Computed values

Task: estimate the PBEsol ΔSCF on HSE06 geometries result for a Si atom (bonded to 4 O at 1.58 to 1.81 Å; 3.3 Å from the defect's centre; 1.3 Å into the amorphous SiO2 from the Si/SiO2 interface at the channel's upper face) at a Si dangling bond (backed by three Si, a centre of the Pb family) (charge +1; 0.5 Å into the Si from the Si/SiO2 interface at the channel's upper face) in a stack of HfO2/SiO2 on Si(110) (remark: atoms' shifts narrowly missed their lab check; one small model of the interface; the frozen core made Si's shifts 12% too large in test molecules).
Answer: core-level Si 2p binding-energy shift (relative to the same atom without the defect) 0.70 eV, initial-state part of the Si 2p shift (relative to the same atom without the defect) 0.89 eV and final-state (screening) part of the Si 2p shift (relative to the same atom without the defect) -0.19 eV